Simulation summary

ωB97X-D3(BJ) run on gaseous GaMe3(PH3)⁻, doublet, anion of: trimethyl(phosphine)gallium (remark: the ion is at best metastable) finished: center–ligand internuclear distance R(Ga–C) = 2.029 Å, d(Ga–P) = 2.533 Å, narrowest C–Ga–C angle = 112 deg, maximum C-Ga-C angle = 113 deg, C-Ga-P bond angle (min.) = 105 deg, largest C–Ga–P bond angle = 109 deg
ωB97X-D3(BJ) run on gaseous GaMe(dmae)⁺, singlet, cation of: (2-dimethylaminoethoxo)(methyl)gallium finished: center–ligand internuclear distance R(Ga–C) = 1.917 Å, d(Ga–O) = 1.763 Å, d(Ga–N) = 2.023 Å, C–Ga–N angle = 125 deg, C–Ga–O angle = 144 deg, N–Ga–O angle = 91 deg